{"compound": "zinc blende AlN with Mg on 12.5% of the cation sites and compensating vacancies on 4.17% of the N sites", "system": "stress-free, one quasi-random Al42Mg6N46 cell", "method": "HSE06 on r²SCAN+rVV10 geometries", "remark": "not checked against measurements", "E_VBM − E_VBM(wurtzite), aligned at the anions [eV]": 0.00, "conduction-band offset relative to the wurtzite phase, aligned at the anions [eV]": 0.26}
{"compound": "rock salt ZnO with Mn on 4.17% of the cation sites", "system": "stress-free, one quasi-random Zn46Mn2O48 cell", "method": "HSE06 on r²SCAN+rVV10 geometries", "remark": "not checked against measurements", "E_VBM − E_VBM(wurtzite), aligned at the anions [eV]": 0.47, "conduction-band offset relative to the wurtzite phase, aligned at the anions [eV]": 0.25}
{"compound": "layered hexagonal (held flat) GaN with Ca on 8.33% of the cation sites and Nb on 4.17% of the cation sites", "system": "stress-free, one quasi-random Ga42Ca4Nb2N48 cell", "method": "HSE06 on r²SCAN+rVV10 geometries", "remark": "not checked against measurements", "E_VBM − E_VBM(wurtzite), aligned at the anions [eV]": 0.31, "conduction-band offset relative to the wurtzite phase, aligned at the anions [eV]": -0.01}